ordered WS$_{1.25}$Se$_{0.75}$ in P3m1, trigonal
functional: LDA
remark: doubtful: it includes the strain energy of another functional's geometry
ΔE$_{f}$: -0.94 eV atom⁻¹